Calculated properties

Ag$_5$F$_2$O$_4$P [Amm2] was studied in HSE06 + SOC, where its undoped Seebeck coefficient α at 900 K (scattering rate ∝ DOS) equals -814 μV K⁻¹.